Computed values

| compound | symmetry | case | method | remark | result |
|---|---|---|---|---|---|
| clean W(110) | - | bis(cyclopentadienyl)dihydridomolybdenum adsorbed on a full inhibitor layer of acetylacetone (enol) (bound by Hacac → C5H7O2* + ½ H2; 2.7 per nm²), less one molecule per cell,, 1.48 nm² cell | optB88-vdW//r2SCAN+rVV10 | not checked against measurements | molecular adsorption energy (negative if bound) -1.89 eV |
| dissociation of adsorbed SiCl into adsorbed Cl and Si on Mo(111) | - | - | optB88-vdW//rev-vdW-DF2 | not checked against measurements | energy change of the surface reaction, each species adsorbed on its own -1.30 eV |
| amorphous In-Zn-O with In:Zn = 1:3 | - | In atom (bonded to 5 O; 3.37 Å from the defect) at an O vacancy (charge +2; the missing O was bonded to 1 In and 3 Zn; nearest metals Zn at 2.1 Å, In at 2.2 Å, Zn at 2.3 Å, Zn at 2.4 Å and In at 3.4 Å) | r2SCAN | not checked against measurements; a learned potential made the glass; includes a lasting rearrangement of the glass; without the cell's charged background, about 0.2 eV higher per unit of positive charge; with the core hole its sign may differ | initial-state In 1s core-level binding energy shift relative to the In average in the defect-free film 0.10 eV; initial-state In 1s core-level binding energy shift relative to the same atom in the defect-free structure -0.12 eV |
| antiphase boundary on (0 0 1) with displacement vector 1/2[1 -1 0] in L12 Al3Lu | - | - | PBEsol + Landauer transport | the same calculation in r2SCAN missed its lab check on pure metals' clean boundaries | area-specific resistance 1.95 fΩ m²; R̄ 54.0 %; G/A (Landauer) 0.2778 ×10¹⁵ S/m² |
| zinc-blende GaAs | F-43m | O on As's site next to a vacancy of Ga, charge -1, spin 1/2, about Cs symmetry, nucleus: As with 4 Ga at 2.45 to 2.50 Å, 4.17 Å from the atom with the most spin, mean of 2 alike | DD-PBE0 on HSE06 geometries | - | ⁷⁵As nuclear quadrupole coupling constant 14.7 MHz; Voronoi spin population of the atom 0.039 electrons |
| gas-phase reaction HfCp2Cl2 + SiF(OH)(OSiH3)2 → Hf(OSiF(OSiH3)2)CpCl2 + CpH | - | second reactant: a molecular model of a silanol beside a fluoride; surface modeled: silica | ωB97X-D3(BJ) | - | distance between the Hf and C atoms of the reacting bond in the first reactant 2.48 Å; Mayer bond order (MBO) of the reactive Hf–C bond in the first reactant 1.80; Hirshfeld atomic charge on hafnium in reactant 1 0.51 e; second reactant's reacting H–O bond length 0.96 Å; Mayer bond index for the H-O bond that reacts in the second reactant 0.93 |
| 2H-WS2 | P63/mmc | As on S's site | r2SCAN+rVV10 with HSE06 band edges + a hydrogenic model with r2SCAN's band mass | this method missed its lab check | acceptor level (0/−) above Ev 0.09 eV; acceptor level (0/−) below Ec 1.49 eV |
| the gas-phase dissociative electron attachment e⁻ + MoClBr3 → MoClBr2⁻ + Br | - | - | PBE0-D3(BJ)//ωB97X-D3(BJ) | not checked against measurements | Eth (thermochemical, 0 K) 0.33 eV |
| dissociation of adsorbed AlFI into adsorbed AlI and F on the Al/Rh-terminated RhAl(110) surface | - | - | harmonic transition-state theory on RPBE//rev-vdW-DF2 | - | log10 of the backward rate constant in site⁻¹ s⁻¹ at 300 °C and unit coverages 10.4 |
| gaseous TaCl5(NMe3)⁺ | - | doublet, in loosely held pieces, cation of: pentachloro(trimethylamine)tantalum | ωB97X-D3(BJ) | - | Hirshfeld charge of the tantalum atom 0.62 e; least positive chlorine partial atomic charge (Hirshfeld) -0.20 e; highest net charge on an individual chlorine atom from Hirshfeld population analysis -0.05 e; Hirshfeld spin population on the Ta atom 0.00; spin population (Hirshfeld) of each chlorine atom 0.00 |
| clean Ru(0001) | - | C atom (in C12H10Mo; bonded to 2 C and Mo, and to 2 Ru of the surface; one of 2 alike) of reacted Mo(C6H6)2 (split into C12H10Mo (on Ru) and 2 × H (on Ru)), coverage 0.99 per nm² | PBEsol ΔSCF on r2SCAN+rVV10 geometries | not checked against measurements; other products may be lower | core-level C 1s binding-energy shift (relative to C bonded to H, 2 C and Mo in gaseous Mo(C6H6)2, after adding the adsorbate-free surface's work function) -0.61 eV |
| (0001) face of beta-Si3N4 carrying 6.0 NH2 sites and 6.0 NH sites per nm² | - | band of the scissor of NH2 bonded to Hf and Si (one mode per cell) at the reacting site after the step N-H* + Hf(NEtMe)4 → N-Hf(NEtMe)3* + HNEtMe, 1.5 nm² cell | PBEsol | such values missed their lab check in r2SCAN+rVV10; the product may have lower forms | harmonic normal-mode frequency 1504 cm⁻¹ |
| amorphous Ga-Zn-O with Ga:Zn = 5:1 | - | O atom (bonded to 2 Ga and 1 Zn; 3.17 Å from the defect) at interstitial H (charge +1; as a hydroxyl; nearest metals Ga at 2.3 Å, Ga at 2.4 Å, Zn at 2.4 Å, Ga at 2.7 Å and Ga at 2.8 Å) | LAK on r2SCAN geometries | such values missed their lab check; a learned potential made the glass | nuclear quadrupole coupling constant C_Q of ¹⁷O 5.27 MHz |
| transition state of the gas-phase reaction Ru(chd)(CO)2 + Si(OH)(OSiH3)3 → RuH(OSi(OSiH3)3)(chd)(CO)2 | - | singlet path; second reactant: a molecular model of a lone silanol; surface modeled: silica; chd: 1,3-cyclohexadiene | ωB97X-D3(BJ) | - | imaginary frequency magnitude 1167 cm⁻¹; Hirshfeld charge of the first reactant fragment 0.34 e |
| Pca2_1 HfO2 (110) slab in vacuum (3 cation layers) | - | polar axis c, bare | r2SCAN on r2SCAN+rVV10 geometries | not checked against measurements; it may have no barrier to the lower form; only metastable | surface energy γ (mean of both faces) 2.0 J m⁻²; excess energy over the monoclinic bulk crystal (space group P21/c) 1602.9 meV per cation; abs(E_vac(top face) − E_vac(bottom face)) 0.02 eV |
| anion fragmentation (Re(OH)3⁻ → Re(OH)2 + OH⁻, gas phase) | - | - | ωB97M-V//ωB97X-D3(BJ) | not checked against measurements; includes a large, rough spin-orbit shift; a ground state's spin is unsure | E_diss at 0 K 2.86 eV |